Computed values

According to r2SCAN, SrAl₂Si₂ in No. 164 has an rms atomic displacement of strontium per Cartesian direction at 0 K of 0.043 Å, an rms atomic displacement of aluminum per Cartesian direction at 0 K of 0.054 Å and an rms atomic displacement of silicon per Cartesian direction at 0 K of 0.051 Å.
At the r2SCAN+rVV10 level, RbEuSiS4 in P212121 shows an rms atomic displacement of rubidium per Cartesian direction at 0 K of 0.058 Å, an rms atomic displacement of europium per Cartesian direction at 0 K of 0.039 Å, an rms atomic displacement of silicon per Cartesian direction at 0 K of 0.050 Å and an rms atomic displacement of sulfur per Cartesian direction at 0 K of 0.057 Å.
At the r2SCAN level, CdBeS₂ in No. 115 shows an rms atomic displacement of cadmium per Cartesian direction at 0 K of 0.043 Å, an rms atomic displacement of beryllium per Cartesian direction at 0 K of 0.071 Å and an rms atomic displacement of sulfur per Cartesian direction at 0 K of 0.050 Å.
At the r2SCAN+U level, CrZrSnO₆ in No. 102 shows an rms atomic displacement of chromium per Cartesian direction at 0 K of 0.036 Å, an rms atomic displacement of zirconium per Cartesian direction at 0 K of 0.035 Å, an rms atomic displacement of tin per Cartesian direction at 0 K of 0.030 Å and an rms atomic displacement of oxygen per Cartesian direction at 0 K of 0.055 Å.
At the r2SCAN level, B6P in R-3m shows an rms atomic displacement of boron per Cartesian direction at 0 K of 0.050 Å and an rms atomic displacement of phosphorus per Cartesian direction at 0 K of 0.038 Å.
According to r2SCAN, Sr₆YGa(BO₃)₆ in No. 148 has an rms atomic displacement of strontium per Cartesian direction at 0 K of 0.040 Å, an rms atomic displacement of yttrium per Cartesian direction at 0 K of 0.036 Å, an rms atomic displacement of gallium per Cartesian direction at 0 K of 0.037 Å, an rms atomic displacement of boron per Cartesian direction at 0 K of 0.052 Å and an rms atomic displacement of oxygen per Cartesian direction at 0 K of 0.059 Å.
According to r2SCAN, LaScS3 in Pnma has an rms atomic displacement of lanthanum per Cartesian direction at 0 K of 0.039 Å, an rms atomic displacement of scandium per Cartesian direction at 0 K of 0.046 Å and an rms atomic displacement of sulfur per Cartesian direction at 0 K of 0.053 Å.
At the r2SCAN level, HoCr₆Ge₆ in No. 38 shows an rms atomic displacement of holmium per Cartesian direction at 0 K of 0.033 Å, an rms atomic displacement of chromium per Cartesian direction at 0 K of 0.042 Å and an rms atomic displacement of germanium per Cartesian direction at 0 K of 0.041 Å.
At the r2SCAN+rVV10 level, Ba₆TeSe₃S₂ in No. 12 shows an rms atomic displacement of barium per Cartesian direction at 0 K of 0.040 Å, an rms atomic displacement of tellurium per Cartesian direction at 0 K of 0.040 Å, an rms atomic displacement of selenium per Cartesian direction at 0 K of 0.047 Å and an rms atomic displacement of sulfur per Cartesian direction at 0 K of 0.059 Å.
At the r2SCAN level, Nd₃RuO₇ in No. 38 shows an rms atomic displacement of neodymium per Cartesian direction at 0 K of 0.034 Å, an rms atomic displacement of ruthenium per Cartesian direction at 0 K of 0.031 Å and an rms atomic displacement of oxygen per Cartesian direction at 0 K of 0.059 Å.
At the r2SCAN level, B2 ScIr shows an rms atomic displacement of scandium per Cartesian direction at 0 K of 0.041 Å and an rms atomic displacement of iridium per Cartesian direction at 0 K of 0.029 Å.
According to r2SCAN, chalcopyrite MgSiAs2 in I-42d has an rms atomic displacement of magnesium per Cartesian direction at 0 K of 0.061 Å, an rms atomic displacement of silicon per Cartesian direction at 0 K of 0.049 Å and an rms atomic displacement of arsenic per Cartesian direction at 0 K of 0.043 Å.